DFT results

Calculations on tetragonal Zr2PdIrCu2In2 (space group P-4m2) with r²SCAN yield a volume per atom of 17 Å³/atom. With vdW-DF, we obtain for Ti3STe5 (space group P3m1) a volume per atom of 30 Å³/atom. With r²SCAN, we obtain for trigonal HfTa3Nb2C6 (space group P3m1) a volume per atom of 11 Å³/atom. With r²SCAN, we obtain for InGe (space group P4/mmm) a volume per atom of 22 Å³/atom. Calculations on Fe2Co (space group P-3m1) with EAM (force field) yield a volume per atom of 11 Å³/atom. With r²SCAN, we obtain for monoclinic Mg2Sn2GeO8 (space group C2) a volume per atom of 12 Å³/atom. With GGA-PBEsol, we obtain for trigonal Ba3In2WO9 (space group P-3m1) a volume per atom of 14 Å³/atom. Calculations on cubic HfPtCuIn (space group F-43m) with DFT-LDA yield a volume per atom of 16 Å³/atom.